First-principles data

Formula, Symmetry, Case, Theory, Remark, Formation energy [eV]
NbNa3S2Se2, No. 42, "neutral Se-on-Nb antisite defect, 32-atom cell, μ_i = μ_i(pure element)", LDA, doubtful: it includes the strain energy of another functional's geometry, 4.38
Sn3TaS7Se, No. 156, "neutral Se-on-Sn antisite defect (site 3 of 3), 36-atom cell, μ_i = μ_i(pure element)", optB86b-vdW, doubtful: it includes the strain energy of another functional's geometry, 2.04
VCu3S2Te2, No. 35, "neutral missing Cu atom (site 1 of 2), 32-atom cell, μ_i = μ_i(pure element)", r²SCAN, -, 0.99
ordered Sn0.75Ge0.25O2, No. 47, "neutral missing O atom (site 4 of 4), 24-atom cell, μ_i = μ_i(pure element)", PBEsol, -, 4.11